Computed values

1. substitutional Sn on Ru sites at the Σ3 (112)[1-10] STGB in CsCl-structured RuAl, 1.15 solute atoms per nm²: DFT-PBEsol (remark: not checked against measurements) segregation energy from the same sort of site in bulk RuAl (negative if bound) (most stable site) -0.67 eV